HSE06 ΔSCF on r²SCAN+rVV10 geometries gives a surface Al atom (bonded to 3 O, and to C of the adsorbate; 0.4 Å above the adsorbate-free surface's top heavy atom; one of 2 alike) beside intact adsorbed AlMe2(OiPr) on bare α-Al2O3(0001) (coverage 0.73 per nm²) (remark: its lab check passed, but had no case like this; at best metastable, as a reacted form is lower) an Al 2p3/2 chemical shift referenced to the substrate's own Al 2p3/2 line of 0.22 eV.